Simulation summary

[PBEsol] orthorhombic InGaAsSb (Pmm2, #25): cell length a = 4.287 Å, b-axis length = 4.326 Å, c = 6.124 Å, mass density = 5.574 g/cm^3, mean nearest-neighbour (NN) spacing = 2.582 Å, shortest As nearest-neighbour distance = 2.523 Å
[PBE] cubic SrHfO3 (Pm-3m), at 3 GPa: cell length a = 4.114 Å, mass density = 7.490 g/cm^3, mean nearest-neighbour (NN) spacing = 2.228 Å; vs expt.: SrHfO3 (E2_1 (perovskite type), Pm-3m) at ambient pressure: a = 4.08 Å; SrHfO3 (orthorhombic perovskite, Pnma) at ambient pressure: density = 7.6 g/cm³
[PBE] rhombohedral Cd₅S₄Se (R3m, #160), at p = 4 GPa: cell length a = 4.138 Å, c = 50.75 Å, mass density = 5.091 g/cm^3, mean nearest-neighbour (NN) spacing = 2.523 Å, shortest Se nearest-neighbour distance = 2.593 Å, longest Se bond length in the first coordination shell = 2.618 Å
[rev-vdW-DF2] rhombohedral PbSnS₃ (R3m, #160), +2.4% (0001) biaxial strain: cell length a = 3.920 Å, c = 27.71 Å, mass density = 5.702 g/cm^3, mean nearest-neighbour (NN) spacing = 2.681 Å, shortest Sn nearest-neighbour distance = 2.645 Å, longest Sn bond length in the first coordination shell = 2.709 Å; vs expt.: unstrained PbSnS3 (orthorhombic, Pnma): density = 5.96 g/cm³
[PBE] trigonal AgInAu₂Sn (P3m1, #156): cell length a = 4.616 Å, c = 6.121 Å, mass density = 10.81 g/cm^3, mean nearest-neighbour (NN) spacing = 2.813 Å, shortest Sn nearest-neighbour distance = 2.833 Å, longest Sn bond length in the first coordination shell = 3.572 Å
[PBEsol] ScGa2AlO6 (P4/mmm): cell length a = 3.815 Å, c = 7.824 Å, mass density = 4.481 g/cm^3, mean nearest-neighbour (NN) spacing = 1.989 Å, shortest Sc nearest-neighbour distance = 1.908 Å, longest Sc bond length in the first coordination shell = 2.103 Å
[PBE] trigonal WMo₃N₄ (P3̄m1, #164), +2% (0001) biaxial strain: cell length a = 2.914 Å, c = 11.33 Å, mass density = 10.51 g/cm^3, mean nearest-neighbour (NN) spacing = 2.185 Å, shortest N nearest-neighbour distance = 2.164 Å, longest N bond length in the first coordination shell = 2.225 Å
[PBEsol] tetragonal K₂MgHgBr₆ (P4/mmm, #123), at p = 4.5 GPa: cell length a = 5.169 Å, c = 10.46 Å, mass density = 4.652 g/cm^3, mean nearest-neighbour (NN) spacing = 2.758 Å, mean bond length between the Mg site and its 6 nearest neighbours = 2.557 Å
[PBE] galena (lead sulfide) (Fm3̄m, #225): cell length a = 6.009 Å, mass density = 7.326 g/cm^3, mean nearest-neighbour (NN) spacing = 3.004 Å, shortest S nearest-neighbour distance = 3.004 Å, longest S bond length in the first coordination shell = 3.004 Å; vs expt.: a = 5.935 Å (rock salt, 300 K), density = 7.5 g/cm³ (300 K)
[PBEsol] trigonal HfTi₂N₃ (P3̄m1, #164), +1.6% (112̄0) biaxial strain: cell length a = 3.089 Å, c = 7.535 Å, mass density = 8.543 g/cm^3, mean nearest-neighbour (NN) spacing = 2.149 Å, shortest Hf nearest-neighbour distance = 2.207 Å, longest Hf bond length in the first coordination shell = 2.227 Å
[PBEsol] tetragonal VTiTaC₃ (I4mm, #107), -1.6% (001) biaxial strain: cell length a = 3.000 Å, c = 12.94 Å, mass density = 9.006 g/cm^3, mean nearest-neighbour (NN) spacing = 2.084 Å, shortest Ti nearest-neighbour distance = 2.081 Å, longest Ti bond length in the first coordination shell = 2.233 Å
[PBEsol] tetragonal LaBiFe₂O₆ (P4/mmm, #123): cell length a = 3.807 Å, c = 7.612 Å, mass density = 8.362 g/cm^3, mean nearest-neighbour (NN) spacing = 2.059 Å
[PBE] CoAuCu (P3m1), at 5 GPa: cell length a = 2.713 Å, c = 12.77 Å, mass density = 13.03 g/cm^3, mean nearest-neighbour (NN) spacing = 2.563 Å, shortest Cu nearest-neighbour distance = 2.488 Å, longest Cu bond length in the first coordination shell = 2.731 Å
[PBE] orthorhombic dinickel germanide (Pnma, #62), -1.5% (010) biaxial strain: cell length a = 5.081 Å, b-axis length = 3.900 Å, c = 7.165 Å, mass density = 8.890 g/cm^3, mean nearest-neighbour (NN) spacing = 2.388 Å, shortest Ni nearest-neighbour distance = 2.365 Å
[PBE] Mn3Ir20B6 (Fm-3m): cell length a = 11.44 Å
[PBE] orthorhombic HfTi₃Si₂Ge₂ (Pmm2, #25): cell length a = 3.740 Å, b-axis length = 7.547 Å, c = 4.621 Å, mass density = 6.664 g/cm^3, mean nearest-neighbour (NN) spacing = 2.645 Å